Relaxed structures from a DFT study of an adatom of Zr on free-standing monolayer ZrNCl (β)

They can include metastable forms and reference structures, such as a clean host or a free molecule. Learned potentials proposed many of the starting structures, and made any amorphous part.

A slab (Cl54N54Zr55, net moment 2 μB), relaxed in rev-vdW-DF2:
163
Lattice="16.242 9.3773 0 -16.242 9.3773 0 0 0 22" pbc="T T F"
Cl -0.013 2.075 7.044
Cl 3.598 2.086 7.017
Cl -5.42 5.199 7.006
Cl -1.807 5.179 7.032
Cl 1.801 5.198 7.017
Cl 5.425 5.216 7.008
Cl 9.041 5.227 7.021
Cl -10.855 8.346 7.012
Cl -7.232 8.336 7.002
Cl -3.612 8.317 7.008
Cl -0.004 8.306 7.012
Cl 3.614 8.329 7.008
Cl 7.243 8.341 7.021
Cl -1.811 11.443 7.002
Cl 1.799 11.448 7.002
Cl -9.027 11.468 7.008
Cl -5.418 11.46 7.003
Cl 5.411 11.457 7.003
Cl 9.03 11.453 7.02
Cl -3.613 14.596 7.02
Cl -0.012 14.586 7.006
Cl 3.592 14.593 7.008
Cl 7.2 14.59 7.002
Cl 1.778 17.725 7.032
Cl 10.866 8.357 7.055
Cl 14.421 8.36 7.058
Cl 12.646 11.434 7.058
Zr 1.801 1.053 8.839
Zr -3.636 4.169 8.828
Zr 0.007 4.158 8.839
Zr 3.631 4.18 8.812
Zr 7.227 4.175 8.82
Zr -9.043 7.302 8.812
Zr -5.429 7.291 8.81
Zr -1.806 7.278 8.828
Zr 1.806 7.287 8.82
Zr 5.425 7.296 8.82
Zr 9.038 7.301 8.842
Zr -10.833 10.423 8.82
Zr -7.223 10.422 8.811
Zr -3.618 10.403 8.811
Zr -0.003 10.397 8.812
Zr 3.61 10.413 8.811
Zr 7.218 10.423 8.822
Zr -5.411 13.541 8.822
Zr -1.81 13.515 8.806
Zr 1.796 13.533 8.81
Zr 5.396 13.545 8.811
Zr 8.995 13.555 8.806
Zr -0.012 16.647 8.828
Zr 3.596 16.676 8.828
Zr -1.794 1.047 8.901
Zr 10.831 10.426 8.859
Zr -3.602 16.67 8.859
N -1.811 3.106 9.287
N 1.823 3.137 9.282
N -3.618 6.249 9.27
N 0.003 6.227 9.286
N -7.241 6.261 9.258
N 3.614 6.259 9.267
N 7.235 6.261 9.276
N -12.653 9.39 9.286
N -9.029 9.385 9.263
N -5.424 9.369 9.259
N -1.813 9.359 9.266
N 1.809 9.369 9.263
N 5.418 9.375 9.266
N 9.03 9.389 9.293
N 16.225 9.381 9.288
N -10.817 12.503 9.267
N -7.219 12.506 9.266
N -3.615 12.487 9.262
N -0.002 12.479 9.258
N 3.597 12.497 9.259
N 7.202 12.507 9.262
N 10.8 12.506 9.272
N -5.399 15.628 9.293
N -1.816 15.601 9.272
N 1.798 15.623 9.27
N 5.396 15.63 9.266
N 12.662 9.395 9.351
N 1.808 1.066 11.04
N -3.667 4.18 11.007
N 0.025 4.157 11.04
N 3.632 4.181 10.985
N -9.039 7.298 10.984
N -5.433 7.3 10.983
N -1.813 7.272 11.001
N 1.812 7.286 10.992
N 5.423 7.302 10.992
N 9.03 7.297 11.011
N -10.829 10.429 10.992
N -7.228 10.418 10.983
N -3.611 10.398 10.984
N -0.003 10.403 10.984
N 3.603 10.412 10.983
N 7.217 10.422 10.995
N 10.83 10.446 11.042
N -9.011 13.547 10.992
N -5.411 13.542 10.994
N -1.813 13.501 10.98
N 1.8 13.524 10.983
N 5.396 13.553 10.984
N 8.98 13.561 10.98
N -0.015 16.614 11.006
N -3.586 16.656 11.042
N 3.587 16.675 11
N -1.771 1.061 11.402
Zr 5.43 3.134 11.44
Zr -5.476 3.164 11.425
Zr -1.826 3.235 11.424
Zr 1.852 3.152 11.428
Zr -7.242 6.264 11.431
Zr -3.64 6.268 11.44
Zr 3.625 6.261 11.44
Zr 7.223 6.253 11.445
Zr -9.028 9.38 11.435
Zr -5.426 9.378 11.432
Zr -1.808 9.362 11.435
Zr 1.805 9.37 11.435
Zr 5.411 9.382 11.438
Zr -7.215 12.498 11.438
Zr -3.619 12.474 11.435
Zr -0.001 12.476 11.431
Zr 3.605 12.492 11.432
Zr 7.19 12.508 11.435
Zr -1.802 15.557 11.425
Zr 1.804 15.593 11.44
Zr 5.399 15.633 11.435
Zr 0.083 18.681 11.424
Zr 0.012 6.262 11.453
Zr -12.617 9.383 11.453
Zr 9.011 9.384 11.457
Zr 12.59 9.351 11.459
Zr -5.415 15.615 11.457
Cl -7.232 8.337 13.245
Cl 3.611 8.336 13.249
Cl -5.417 11.449 13.25
Cl -1.808 11.439 13.246
Cl 1.8 11.448 13.245
Cl -9.022 11.461 13.249
Cl 5.402 11.464 13.25
Cl 7.198 14.594 13.245
Cl 3.613 2.099 13.258
Cl -5.447 5.219 13.259
Cl -1.814 5.186 13.278
Cl 1.82 5.205 13.257
Cl 5.422 5.214 13.254
Cl -10.837 8.339 13.256
Cl -3.622 8.327 13.25
Cl -0.001 8.325 13.255
Cl 7.217 8.342 13.258
Cl 10.831 8.336 13.285
Cl 9.005 11.482 13.262
Cl -7.213 14.582 13.259
Cl -3.6 14.56 13.261
Cl -0.008 14.554 13.259
Cl 3.596 14.58 13.251
Cl 1.78 17.716 13.277
Cl 12.512 11.503 13.571
Cl -1.828 17.588 13.568
Zr -1.37 1.295 13.724
Cl 0.345 2.283 14.998
